DFT results

Compound & Space group & expt. & Functional & Result \\
\hline
CoSi & C2/m, monoclinic & CoSi (cubic, P213): density = 6.65 g/cm³ & DFT-r2SCAN & ρ 6.268 g/cc; ⟨d_NN⟩ 2.307 Å; lattice parameter a 10.88 Å; b-axis lattice constant 3.634 Å; unit-cell edge length c 4.764 Å; conventional-cell β 101.6 degrees \\
Hg8N4I3Cl & P-3m1 & - & DFT-HSE06 & ρ 7.707 g/cc; ⟨d_NN⟩ 2.412 Å; lattice parameter a 6.707 Å; unit-cell edge length c 11.49 Å; mean bond length at the Cl site for 6-fold coordination 3.353 Å; mean bond length at the I site for 6-fold coordination 3.427 Å \\
Fe12GaSn & P2/m, monoclinic & - & DFT-r2SCAN & ρ 8.206 g/cc; ⟨d_NN⟩ 2.429 Å; lattice parameter a 6.346 Å; b-axis lattice constant 4.121 Å; unit-cell edge length c 7.160 Å; conventional-cell β 111.9 degrees \\
Cu2CdO4 & Fd-3m & - & DFT-r2SCAN & ρ 6.318 g/cc; ⟨d_NN⟩ 2.020 Å; lattice parameter a 8.609 Å; mean bond length at the Cd site for 4-fold coordination 2.160 Å \\
β-O7V2Zn2 & C2/m, monoclinic & - & DFT-PBEsol & ρ 4.326 g/cc; ⟨d_NN⟩ 1.770 Å; lattice parameter a 6.425 Å; b-axis lattice constant 8.508 Å; unit-cell edge length c 4.988 Å; conventional-cell β 104.0 degrees \\
Sr3Ca3V4O14 & Cmmm & - & DFT-r2SCAN & ρ 4.751 g/cc; ⟨d_NN⟩ 2.048 Å; lattice parameter a 5.343 Å; b-axis lattice constant 19.86 Å; unit-cell edge length c 5.342 Å; mean bond length at the Sr site for 9-fold coordination 2.635 Å \\
Bi3S2SbSe2Te2 & Cm, monoclinic & - & r2SCAN+D3(BJ) & ρ 6.868 g/cc; ⟨d_NN⟩ 2.862 Å; lattice parameter a 19.98 Å; b-axis lattice constant 4.148 Å; unit-cell edge length c 7.193 Å; conventional-cell β 96.13 degrees \\
As2Ge2Mg2PSb & C2, monoclinic & - & DFT-HSE06 & ρ 4.061 g/cc; ⟨d_NN⟩ 2.448 Å; lattice parameter a 12.58 Å; b-axis lattice constant 6.010 Å; unit-cell edge length c 6.038 Å; conventional-cell β 117.2 degrees \\
Hf3Nb3Sn2 & R-3, rhombohedral & - & DFT-r2SCAN & ρ 10.88 g/cc; ⟨d_NN⟩ 2.713 Å; lattice parameter a 7.677 Å; unit-cell edge length c 18.87 Å; mean bond length at the Sn site for 12-fold coordination 3.040 Å \\
AgAuCr2Pd4 & I4/mmm, tetragonal & - & DFT-r2SCAN & ρ 11.24 g/cc; ⟨d_NN⟩ 2.770 Å; lattice parameter a 5.692 Å; unit-cell edge length c 7.614 Å; mean bond length at the Au site for 12-fold coordination 2.795 Å; mean bond length at the Ag site for 12-fold coordination 2.795 Å \\
Au4Co4Hf7Ti & Cm, monoclinic & - & DFT-r2SCAN & ρ 13.87 g/cc; ⟨d_NN⟩ 2.612 Å; lattice parameter a 11.01 Å; b-axis lattice constant 8.308 Å; unit-cell edge length c 6.688 Å; conventional-cell β 114.6 degrees \\
Mg3HgTeSe3 & R3m & - & DFT-HSE06 & ρ 4.620 g/cc; ⟨d_NN⟩ 2.624 Å; lattice parameter a 8.668 Å; unit-cell edge length c 10.57 Å; mean bond length at the Te site for 4-fold coordination 2.755 Å; mean bond length at the Se site for 4-fold coordination 2.619 Å \\